Formula & Symmetry & Case & Method & Remark & Result & measured \\
\hline
Sn$_{5}$GeSi$_{3}$C$_{3}$ & Cm & - & MACE-MPA-0 (machine-learned potential) & - & longitudinal sound velocity v$_{l}$ (polycrystalline) 5.040 km s⁻¹; transverse wave speed c$_{T}$ in a polycrystalline solid 2.514 km s⁻¹; Debye temperature from elastic constants 306.6 K & - \\
Sr$_{2}$RuCdO$_{6}$ & C2/m & - & LAK & - & density of electronic states g(E) within roughly 0.4 eV on either side of the Fermi level 0.360 states/eV per atom; spin polarization ratio near the Fermi energy 94.56 %; largest local spin magnetic moment μ$_{spin}$ 1.595 μB & - \\
Ca$_{2}$ThS$_{4}$ & Cmmm & - & HSE06 & - & calculated band gap 3.34 eV & - \\
VFeF$_{6}$ & R$\bar{3}$ & +2% (0001) biaxial strain & HSE06 & - & net magnetization 0.38 μB per atom & - \\
TiTaN & P4/mmm & - & PBEsol+SOC & - & calculated band gap 0.00 eV & - \\
LaSi$_{2}$NbO$_{8}$ & I$\bar{4}$ & - & PBEsol & - & bulk modulus K 203 GPa & - \\
Ga6P3NSb2 & Cm & - & PBEsol & - & bulk modulus K 74 GPa & - \\
ZrTaAlC & P6$_{3}$mc & same cell size and shape as TiTaAlC & HISS+SOC & - & calculated band gap 0.00 eV & - \\
ZrPdIn$_{5}$ & P4/mmm & - & r²SCAN & - & e-ph resistivity at room temperature (I ∥ ab) 31.96 micro-ohm cm; e-ph resistivity at room temperature (I ∥ c) 68.05 micro-ohm cm; electron-phonon coupling strength λ 0.769; conduction-electron mean free path at room temperature 4.580 nm & - \\
Ac4N2TeSeI2 & Cm & - & rVV10 & - & calculated band gap 0.87 eV & - \\
Sc$_{4}$HfRu & P4/mmm & - & PET-MAD-S 1.6 (machine-learned potential) & - & atomic volume 21.8 A^3/atom & - \\
CuBC4N4 & P-43m & -4.5% uniaxial strain along [001] & HSE06 & - & calculated band gap 4.74 eV & - \\
SrZnOTe & P6$_{3}$mc & - & PBEsol & - & elastic modulus C$_{13}$ 27.27 GPa; elastic modulus C$_{33}$ 72.54 GPa; elastic modulus C$_{44}$ 22.98 GPa; Poisson's ratio ν$_{H}$ in the Hill approximation 0.285; longitudinal sound velocity v$_{l}$ (polycrystalline) 3.997 km s⁻¹; transverse wave speed c$_{T}$ in a polycrystalline solid 2.192 km s⁻¹ & - \\
Pb$_{3}$CdS$_{4}$ & C2/m & - & PBEsol & - & lowest Γ-point phonon frequency excluding acoustic modes (imaginary reported as negative) 50.60 cm-1 & - \\
NaRhS$_{2}$ & P$\bar{3}$m1 & uniaxial [11$\bar{2}$0] strain of +1% & HSE06 & - & calculated smallest valence-to-conduction band gap at the same k-point 2.265 eV & - \\
TiPd$_{5}$Zn & P4/mmm & - & HSE06 & without LO-TO splitting & highest Γ-point phonon frequency 244 cm-1 & - \\
RbNa2H3 & Immm & - & PBEsol & - & lowest Γ-point phonon frequency excluding acoustic modes (imaginary reported as negative) 74.05 cm-1; one-third of the trace of the high-frequency dielectric tensor 3.099; directionally averaged long-wavelength refractive index 1.760 & - \\
Mo2RhNi & Pmmm & - & PBEsol & - & density of electronic states g(E) within roughly 0.2 eV on either side of the Fermi level 0.787 states/eV per atom; Fermi-surface average of v$_{F}$ 3.665 10⁵ m/s; G$_{VRH}$ 129.6 GPa; E$_{Hill}$ 336.8 GPa; Poisson's ratio ν$_{H}$ in the Hill approximation 0.299; longitudinal sound velocity v$_{l}$ (polycrystalline) 6.459 km s⁻¹ & - \\
SrMgZnSi$_{2}$ & I$\bar{4}$m2 & same cell size and shape as SrAgZnSi$_{2}$ & WC & - & calculated band gap 0.00 eV & - \\
YZr$_{2}$Al & P4/mmm & - & optPBE-vdW & without LO-TO splitting & highest Γ-point phonon frequency 225 cm-1 & - \\
alpha-hafnium metal & - & +1% (10$\bar{1}$0) biaxial strain & HSE06 & - & calculated band gap 0.00 eV & unstrained Hf (hcp, P63/mmc): band gap 0 eV (a metal, no gap) \\
AlAsO$_{4}$ (aluminum orthoarsenate) & P3$_{1}$21 & +1.5% (0001) biaxial strain & HSE06 & - & calculated smallest valence-to-conduction band gap at the same k-point 6.321 eV & - \\
Sn$_{2}$TaSb$_{3}$O$_{12}$ & P1 & - & HSE06 & - & hole conductivity effective mass (directional harmonic mean) 1.345 m0; enthalpy of mixing ΔH$_{mix}$ from the C2/c end members SnSb$_{2}$O$_{6}$ and SnTa$_{2}$O$_{6}$ -13.80 meV/atom & - \\
Sc$_{2}$AlN & P6$_{3}$/mmc & - & LDA & - & atomic volume 15.4 A^3/atom & - \\
CoSnO$_{2}$ & P6$_{3}$/mmc & - & HISS & without LO-TO splitting & highest Γ-point phonon frequency 646 cm-1 & - \\
MnAlGe (manganese aluminum germanide) & I4mm & same cell size and shape as MnAlSi & LDA (VWN) & - & calculated smallest valence-to-conduction band gap at the same k-point 0.603 eV & - \\
alpha-elemental boron & R$\bar{3}$m & uniaxial ε_[11$\bar{2}$0] = +2.25%, ε$_{⊥}$ = 0 & PBEsol & - & lowest Γ-point phonon frequency excluding acoustic modes (imaginary reported as negative) 485.0 cm-1; one-third of the trace of the high-frequency dielectric tensor 9.490; directionally averaged long-wavelength refractive index 3.081 & unstrained B (beta-rhombohedral, R-3m): electronic permittivity 8.4 (polycrystal, short-wavelength side of the 21 um absorption band); unstrained B (phase not stated): refractive index 3.4 \\
CoAg$_{2}$SnTe$_{4}$ & I$\bar{4}$2m & - & HSE06 & not the ground state & largest local spin magnetic moment μ$_{spin}$ 2.532 μB & - \\
Ba$_{2}$MgTe$_{2}$Cl$_{2}$ & I4/mmm & - & TASK & - & hole conductivity effective mass (directional harmonic mean) 0.536 m0 & - \\
ordered ZnSe$_{0.75}$Te$_{0.25}$ & P3m1 & - & Stillinger-Weber (force field) & - & lowest Γ-point phonon frequency excluding acoustic modes (imaginary reported as negative) 48.73 cm-1 & - \\
KTlIn$_{2}$Cl$_{4}$ & P2/m & - & r²SCAN & - & calculated smallest valence-to-conduction band gap at the same k-point 2.259 eV & - \\
WCoAl$_{5}$ & P4/mmm & - & PBEsol+DMFT & - & calculated band gap 0.00 eV & - \\